Simulation summary

## 3R-MoS2 (R3m), sheet, 1 layer
PBE+D3(BJ) results
energy of cleavage: 0.53 J/m2